Relaxed structures from a DFT study of an O vacancy near the interface of orthorhombic Hf0.5Zr0.5O2(100) on amorphous Al2O3

They can include metastable forms and reference structures, such as a clean host or a free molecule. Learned potentials proposed many of the starting structures, and made any amorphous part.

A periodic cell (Al108Hf50O361Zr50, charge +1, net moment 1 μB), relaxed in HSE06:
569
Lattice="11.3553 11.343 0 -11.2586 11.343 0 0 0 24.4208" pbc="T T T"
O 7.164 15.314 0.037
O -7.708 8.176 0.117
O 3.616 8.169 0.12
O 7.616 8.618 0.081
O -3.78 8.683 0.107
O -6.845 10.784 0.092
O 4.478 10.776 0.098
O -5.057 12.941 0.105
O 6.231 12.968 0.094
O -4.138 15.309 0.073
O 1.365 3.365 0.174
O -2.679 6.112 0.168
O 1.435 14.74 0.177
O -6.553 15.841 0.235
O 4.754 15.848 0.238
O -2.582 17.413 0.259
O -1.236 10.07 0.395
O 10.04 10.06 0.373
O -0.171 6.449 0.514
O -9.546 10.935 0.507
O 1.804 10.988 0.518
O -2.296 13.519 0.484
O 9.046 13.533 0.509
O -0.078 17.845 0.596
Zr -4.9 11.11 0.947
Zr 6.378 11.161 0.985
Zr -2.439 4.254 1.145
Zr 4.146 6.384 1.063
Zr -9.354 12.945 1.121
Zr 1.962 12.98 1.138
Zr 4.204 17.741 1.072
Zr -0.203 8.3 1.224
Zr -2.412 15.544 1.222
Zr -0.16 19.74 1.296
Hf 1.077 5.052 1.421
Hf -3.746 7.218 1.506
Hf -8.055 9.729 1.466
Hf 3.24 9.731 1.464
Hf 9.908 11.962 1.538
Hf -5.738 14.38 1.472
Hf 5.584 14.409 1.471
Hf 1.158 16.403 1.467
Hf -3.703 18.541 1.532
Hf -1.389 11.955 1.557
O -7.494 13.17 1.793
O 3.829 13.177 1.806
O -3.159 10.97 1.963
O 8.151 10.955 1.954
O -0.665 4.053 2.082
O 1.533 8.613 2.075
O -0.599 15.405 2.083
O 1.601 19.952 2.091
O -5.369 6.183 2.237
O 5.92 6.178 2.249
O -1.854 7.932 2.418
O -1.801 19.245 2.446
O 0.402 1.137 2.473
O 2.796 5.647 2.524
O -6.221 10.22 2.462
O 5.079 10.23 2.471
O 0.464 12.495 2.492
O -3.968 14.749 2.572
O 7.359 14.764 2.56
O 2.869 16.991 2.55
O -7.442 8.006 2.735
O 3.855 8.011 2.738
O -5.217 12.565 2.713
O 6.101 12.573 2.707
O 1.618 3.403 2.794
O -2.935 5.676 2.797
O 1.683 14.752 2.801
O -2.91 17.002 2.834
O -0.683 21.588 2.84
O -0.761 10.311 2.881
O 0.383 6.419 3.091
O -4.204 8.554 3.1
O 7.101 8.557 3.096
O -8.665 10.969 3.098
O 2.646 10.96 3.114
O 0.454 17.734 3.146
O -1.866 13.146 3.197
O 9.446 13.103 3.211
O -6.387 15.293 3.217
O 4.937 15.298 3.228
Zr -2.51 9.655 3.714
Zr 8.796 9.655 3.715
Zr -6.914 11.979 3.731
Zr 4.39 11.985 3.734
Zr -0.164 2.892 3.777
Zr 2.111 7.432 3.789
Zr -0.104 14.235 3.791
Zr 2.173 18.77 3.81
Zr -4.706 5.135 3.869
Zr -4.687 16.471 3.887
Hf 3.066 4.088 4.119
Hf -1.416 6.37 4.077
Hf -5.97 8.651 4.092
Hf 5.328 8.657 4.095
Hf -10.5 10.896 4.099
Hf 0.804 10.898 4.106
Hf -3.699 13.18 4.085
Hf 7.613 13.192 4.082
Hf 3.134 15.432 4.137
Hf -1.368 17.704 4.093
O -3.569 11.12 4.634
O 7.735 11.121 4.626
O -8.062 13.372 4.634
O 3.244 13.372 4.639
O -1.284 4.342 4.669
O -5.846 6.62 4.709
O 5.46 6.631 4.714
O 0.96 8.866 4.654
O -1.237 15.679 4.675
O 1.011 20.209 4.657
O 0.162 1.283 5.117
O 2.419 5.833 5.127
O -2.081 8.104 5.088
O -6.609 10.392 5.113
O 4.697 10.398 5.119
O 0.205 12.629 5.127
O 2.475 17.174 5.145
O -2.037 19.447 5.093
O -4.314 14.873 5.187
O 6.997 14.883 5.186
O 1.324 3.548 5.416
O -3.198 5.833 5.382
O -7.736 8.125 5.386
O 3.566 8.129 5.385
O 10.382 10.374 5.424
O -5.443 12.638 5.382
O 5.869 12.644 5.376
O 1.375 14.892 5.419
O -3.154 17.169 5.395
O -0.916 10.369 5.451
O -0.166 6.579 5.808
O -4.667 8.866 5.799
O 6.639 8.87 5.795
O -9.202 11.095 5.819
O 2.103 11.099 5.83
O -2.404 13.373 5.822
O 8.906 13.381 5.82
O 4.41 15.648 5.849
O -6.892 15.656 5.834
O -0.125 17.923 5.825
Zr -2.551 4.089 6.416
Zr 4.23 6.37 6.414
Zr -0.291 8.632 6.409
Zr -4.791 10.901 6.397
Zr 6.515 10.903 6.393
Zr -9.301 13.131 6.407
Zr 2.007 13.131 6.416
Zr -2.504 15.425 6.42
Zr 4.287 17.711 6.419
Zr -0.245 19.978 6.406
Hf 0.968 5.147 6.729
Hf -3.535 7.424 6.717
Hf -8.044 9.7 6.745
Hf 3.261 9.702 6.747
Hf -1.275 11.959 6.73
Hf 10.033 11.962 6.721
Hf -5.762 14.22 6.748
Hf 1.019 16.49 6.736
Hf -3.49 18.768 6.716
Hf 5.552 14.219 6.752
O -0.722 3.998 7.309
O -5.219 6.272 7.261
O 6.08 6.278 7.26
O 1.537 8.603 7.308
O -2.99 10.835 7.32
O 8.321 10.836 7.31
O -7.474 13.073 7.307
O 3.838 13.071 7.307
O -0.671 15.339 7.31
O 1.588 19.941 7.301
O 0.461 1.118 7.726
O 2.737 5.672 7.711
O 0.51 12.46 7.732
O 2.792 17.012 7.719
O -1.775 7.958 7.763
O -6.253 10.21 7.794
O 5.055 10.211 7.794
O -3.994 14.76 7.755
O 7.321 14.76 7.76
O -1.727 19.303 7.762
O -2.851 5.679 7.99
O -7.403 7.962 8.006
O 3.899 7.963 8.007
O -0.659 10.208 8.042
O -5.114 12.5 8.044
O 6.198 12.501 8.04
O -2.804 17.021 7.987
O -0.607 21.553 8.027
O 1.614 3.396 8.061
O 1.666 14.738 8.06
O 7.177 8.531 8.448
O 0.391 6.305 8.45
O -4.128 8.527 8.451
O -8.609 10.824 8.492
O 2.699 10.823 8.498
O -1.844 13.124 8.479
O 9.465 13.119 8.477
O -6.351 15.334 8.487
O 4.964 15.332 8.492
O 0.444 17.646 8.454
Zr -4.669 5.161 9.016
Zr 2.13 7.386 9.015
Zr 4.448 11.927 9.05
Zr -4.625 16.507 9.01
Zr 2.181 18.729 9.012
Zr -0.191 2.868 9.052
Zr -2.453 9.713 9.087
Zr 8.854 9.718 9.078
Zr -6.863 11.927 9.051
Zr -0.139 14.208 9.052
Hf -10.473 10.822 9.294
Hf 0.835 10.813 9.302
Hf -1.365 17.739 9.348
Hf 3.109 4.007 9.372
Hf -1.412 6.393 9.357
Hf -5.909 8.578 9.408
Hf 5.394 8.578 9.405
Hf -3.641 13.194 9.417
Hf 7.668 13.197 9.419
Hf 3.161 15.351 9.37
O -5.915 6.541 9.832
O 5.39 6.542 9.832
O 0.954 8.813 9.93
O 3.267 13.316 9.947
O 1.004 20.163 9.918
O -1.219 4.372 10
O -3.573 11.175 9.982
O 7.732 11.176 9.977
O -8.042 13.316 9.952
O -1.17 15.717 9.993
O 2.464 5.738 10.244
O 2.511 17.08 10.245
O 0.215 1.199 10.296
O 0.262 12.536 10.297
O -4.211 14.938 10.331
O 7.092 14.938 10.343
O -1.993 8.119 10.419
O -1.944 19.468 10.408
O -3.227 5.889 10.548
O -6.549 10.338 10.509
O 4.756 10.338 10.51
O -3.18 17.237 10.531
O -0.982 10.432 10.637
O 10.324 10.442 10.625
O 1.323 3.484 10.726
O -7.765 8.066 10.666
O 3.541 8.065 10.67
O -5.505 12.694 10.722
O 5.805 12.694 10.717
O 1.37 14.825 10.72
O -4.51 8.903 11.006
O 6.794 8.906 11
O -0.17 6.618 11.178
O -9.181 10.932 11.191
O 2.125 10.928 11.196
O -2.352 13.37 11.158
O 8.957 13.375 11.159
O -6.883 15.585 11.229
O 4.423 15.586 11.23
O -0.121 17.966 11.173
Zr -9.378 12.906 11.534
Zr 1.934 12.904 11.527
Zr 4.11 6.283 11.642
Zr -2.62 15.506 11.634
Zr 4.163 17.627 11.638
Zr -0.183 20.109 11.638
Zr -2.674 4.164 11.655
Zr -0.235 8.757 11.655
Zr -4.778 10.865 11.703
Zr 6.524 10.866 11.698
Hf 0.808 5.06 11.893
Hf 0.863 16.407 11.884
Hf -3.375 18.77 11.946
Hf -3.423 7.421 11.964
Hf -7.906 9.547 12.115
Hf 3.397 9.542 12.121
Hf -1.241 11.953 12.172
Hf 10.063 11.963 12.174
Hf -5.936 14.076 12.223
Hf 5.378 14.076 12.223
O 5.911 6.85 12.34
O -5.397 6.853 12.342
O -0.796 15.471 12.643
O -0.849 4.135 12.657
O 2.361 5.932 12.738
O -2.859 10.682 12.711
O 8.447 10.694 12.706
O 2.416 17.283 12.729
O 1.514 8.541 12.796
O -7.844 13.328 12.773
O 3.468 13.32 12.766
O 1.562 19.89 12.785
O 0.388 1.652 12.928
O 0.444 12.982 12.923
O -4.16 14.736 12.946
O 7.152 14.726 12.959
O -2.989 5.712 13.098
O -1.622 8.089 13.131
O -0.182 10.355 13.117
O -2.93 17.056 13.063
O -1.574 19.443 13.107
O -0.132 21.705 13.105
O -6.092 9.806 13.188
O 5.213 9.79 13.186
O -5.135 12.263 13.216
O 6.15 12.255 13.211
O -7.484 7.721 13.435
O 3.823 7.708 13.44
O -3.91 8.257 13.836
O 7.399 8.265 13.818
O -1.879 1.984 13.905
Al -0.341 2.992 13.946
O 1.367 3.878 13.922
Al -5.673 7.812 13.894
Al 5.638 7.819 13.883
O -8.43 10.449 13.9
O 2.878 10.44 13.911
O -1.824 13.314 13.89
Al -0.283 14.324 13.922
O 1.427 15.222 13.89
Al 2.168 18.518 14.041
Al 2.115 7.167 14.054
Al -2.624 9.511 14.083
Al 8.676 9.519 14.072
O 4.463 15.144 14.139
O -6.847 15.152 14.145
Al 2.89 2.91 14.201
Al 1.206 9.917 14.202
Al 2.941 14.247 14.189
Al 1.255 21.268 14.188
Al -3.347 14.048 14.328
Al 7.965 14.077 14.362
O 0.372 17.718 14.448
O 0.317 6.381 14.473
Al -3.625 5.757 14.743
Al -1.124 7.362 14.743
Al -3.578 17.065 14.69
Al -1.055 18.718 14.693
O -5.378 6.091 14.792
O 5.942 6.084 14.792
Al -4.855 11.665 14.842
Al 6.444 11.677 14.839
Al 4.218 9.941 15.017
Al -7.089 9.952 15.008
Al 4.479 5.186 15.204
Al 4.527 16.521 15.199
O 1.59 8.43 15.298
O -3.52 10.551 15.269
O 7.783 10.562 15.259
O 1.63 19.775 15.283
O -3.225 4.152 15.412
Al 0.965 4.972 15.408
O 2.76 5.822 15.366
O -1.266 9.057 15.405
O -3.146 15.474 15.364
Al 1.03 16.309 15.382
O 2.81 17.165 15.351
O -1.216 20.402 15.386
O -6.028 8.535 15.495
O 5.286 8.524 15.494
O -4.251 13.15 15.49
O 7.041 13.16 15.494
O -0.508 3.885 15.588
O -10.526 10.985 15.632
O 0.783 10.977 15.647
O -8.903 13.45 15.568
O 2.381 13.461 15.557
O -0.432 15.206 15.562
O -2.382 6.605 15.737
O -2.332 17.951 15.658
O -6.237 11.321 15.812
O 5.067 11.316 15.812
O -8.067 9.938 16.526
O 3.255 9.919 16.543
Al -9.59 12.243 16.514
Al 1.702 12.256 16.513
Al -1.947 4.013 16.648
Al -0.283 9.962 16.593
Al -1.876 15.292 16.591
Al -0.243 21.32 16.576
Al 2.254 19.988 16.943
O 4.46 4.923 16.961
Al -5.188 8.159 17.004
Al 6.134 8.155 16.998
Al 2.212 8.634 16.961
Al -3.089 10.306 16.963
Al 8.213 10.325 16.954
O 4.494 16.244 16.953
O 1.164 5.234 17.23
Al -3.927 13.332 17.183
Al 7.37 13.344 17.188
O 1.214 16.571 17.207
O -2.234 2.347 17.257
O -3.453 8.636 17.337
O 7.88 8.634 17.29
O -2.171 13.664 17.264
O -4.663 6.472 17.432
O -1.486 10.899 17.449
O 9.816 10.925 17.429
O -4.565 17.82 17.445
Al 2.919 5.662 17.484
Al -6.965 11.001 17.497
Al 4.339 11 17.498
Al 2.967 17.006 17.469
Al -2.654 18.241 17.481
Al -2.756 6.887 17.678
O 0.476 1.383 17.757
O 3.087 7.379 17.792
O 0.717 9.162 17.819
O -3.947 11.645 17.762
O 7.356 11.652 17.765
O 0.516 12.734 17.759
O 3.122 18.726 17.773
O 0.758 20.521 17.801
O -5.976 9.418 17.942
O 5.365 9.412 17.941
O -8.475 11.965 17.868
O 2.83 11.974 17.856
O -4.775 14.6 17.87
O 6.492 14.576 17.906
Al -5.309 16.222 17.914
Al 5.988 16.214 17.909
O -2.286 16.426 17.885
O -2.336 5.086 17.992
Al -1.196 1.231 18.169
Al -1.147 12.539 18.205
O -0.939 18.487 18.183
O -0.984 7.148 18.271
Al 0.208 5.848 18.604
Al 0.266 17.201 18.571
O 5.102 11.65 18.998
O -6.197 11.666 18.999
Al -9.626 12.413 19.185
Al 1.683 12.424 19.18
O 3.097 5.333 19.31
Al 0.038 8.333 19.315
O 3.126 16.688 19.3
Al 0.06 19.683 19.276
O 1.204 6.991 19.502
Al -4.375 11.457 19.473
Al 6.919 11.455 19.476
O 1.235 18.347 19.475
Al -6.33 9.213 19.626
Al 4.994 9.198 19.619
O -3.339 6.813 19.729
O -0.447 16.075 19.74
O -5.403 16.275 19.686
O 5.888 16.296 19.674
Al -2.25 16.443 19.723
O -1.148 2.09 19.76
O 1.655 2.824 19.762
O -0.473 4.716 19.768
Al 3.044 7.231 19.773
O 3.221 9.185 19.848
O -1.092 13.457 19.764
O 1.698 14.186 19.759
Al 3.083 18.582 19.752
O -6.341 7.476 19.885
O 4.998 7.462 19.899
O -8.112 9.186 19.855
O -3.257 18.061 19.875
Al -2.281 5.138 19.957
O -10.797 11.187 20.016
O 0.517 11.188 19.99
O -1.471 20.318 20.02
O -1.479 8.902 20.148
O -2.508 11.511 20.054
O 8.757 11.519 20.075
Al 3.081 15.221 20.246
O -3.207 3.701 20.319
Al 3.026 3.871 20.258
O 4.475 14.178 20.315
O -3.129 15.078 20.337
Al 0.051 3.179 20.405
Al 6.293 6.431 20.403
Al -5.012 6.467 20.351
O -4.92 10.027 20.362
O 6.38 10.025 20.372
Al -6.842 12.415 20.444
Al 4.483 12.424 20.444
O -4.45 12.998 20.354
O 6.812 12.983 20.374
O -6.828 14.174 20.354
Al 0.102 14.543 20.413
O -8.512 11.861 20.515
O 2.803 11.879 20.51
Al -5.003 14.724 20.506
Al 6.294 14.732 20.46
Al 10.204 10.611 20.648
Al -2.671 13.318 20.647
Al 8.607 13.316 20.642
Al -1.071 10.591 20.672
Al -9.288 10.217 20.756
Al 2.055 10.231 20.752
O 0.822 8.939 20.978
O 0.819 20.254 20.966
Al -2.331 19.126 21.062
Al -2.41 7.699 21.151
O -1.992 5.993 21.564
O 3.042 7.154 21.818
O 3.036 18.506 21.828
O 2.48 4.28 21.948
O -3.576 8.721 22.04
O 7.776 8.764 22.031
O -6.281 11.637 21.965
O 5.028 11.648 21.977
O 2.575 15.611 21.952
O 0.175 2.745 22.116
O -4.897 6.272 22.088
Al -5.002 10.299 22.114
Al 6.286 10.308 22.123
O 0.24 14.109 22.124
O -4.764 17.586 22.128
O -5.026 14.871 22.309
O 6.238 14.892 22.276
Al 0.261 8.115 22.414
O -8.567 10.075 22.43
O 2.794 10.077 22.419
O 10.207 10.475 22.405
O -1.026 10.563 22.424
O -2.53 13.419 22.411
O 8.742 13.407 22.417
Al 0.304 19.327 22.356
O 0.462 6.358 22.45
O 0.511 17.56 22.493
O -6.03 8.894 22.561
O 5.317 8.869 22.575
Al 2.117 5.893 22.658
Al 2.2 17.199 22.686
O -1.439 19.025 22.716
Al -7.732 8.542 22.809
Al 3.606 8.536 22.811
Al 1.749 2.961 22.918
O -1.451 7.985 22.9
Al 1.817 14.311 22.924
Al -4.722 7.793 23.12
Al 6.638 7.784 23.13
Al -7.646 11.466 23.097
Al 3.668 11.475 23.115
Al -1.253 5.998 23.292
Al -1.153 2.465 23.425
Al -2.471 9.583 23.414
Al 8.774 9.646 23.42
O -3.899 10.87 23.4
O 7.364 10.869 23.438
O -8.57 12.917 23.389
O 2.752 12.931 23.398
Al -3.96 13.843 23.422
Al -1.085 13.814 23.43
Al 7.282 13.865 23.365
Al -5.193 16.326 23.446
Al 6.096 16.345 23.413
Al -1.073 17.342 23.571
O -1.279 4.223 23.777
O 0.801 8.937 23.839
Al 0.228 10.674 23.831
O -1.231 15.569 23.798
O 0.735 20.208 23.796
Al 0.25 21.974 23.79
O -0.205 1.05 24.19
O -0.132 12.438 24.24
O -5.391 6.699 24.344
O 2.423 5.812 24.383
O 5.944 6.697 24.36
O 2.487 17.163 24.411
